Computed values

Nb3Co4Zn (R-3m, rhombohedral); r2SCAN+rVV10; net magnetic moment μ 0.63 Bohr magnetons per atom
CuSiO3 (Pmma), -1.5% uniaxial strain along [010]; rVV10 (remark: not the ground state); net magnetic moment μ 0.20 Bohr magnetons per atom